Simulation summary

Within r2SCAN, the point defect B_Hf in O0.6364La0.1818Hf0.1818 glass (mean over sites, Fermi level at the valence band's top, against α-rhombohedral B and hcp Hf) (remark: the same calculation in HSE06 failed its lab check; a learned potential made the glass) is found to have a formation energy in charge state 0 of 5.75 eV and a formation energy in charge state -1 of 6.02 eV.